Simulation summary

| formula | case | method | remark | Arrhenius activation energy of molecular desorption at 250 °C [eV] | 150 °C rate constant for desorption as the intact molecule, as log10(k/s⁻¹) | 250 °C rate constant for desorption as the intact molecule, as log10(k/s⁻¹) |
|---|---|---|---|---|---|---|
| amorphous SiO2 with 4.1 OH/nm² | bis(cyclopentadienyl)nickel adsorbed on a full inhibitor layer of (dimethylamino)trimethylsilane (bound by SiMe3(NMe2) + H* → SiC3H9* + C2H7N; 2.8 per nm²), supercell area of 1.45 nm² | transition-state theory on rev-vdW-DF2//r²SCAN+rVV10 | not checked against measurements; one patch of a glass that a learned potential made; the slab has a lower form; with estimated vibrations | 0.37 | 11.8 | 12.7 |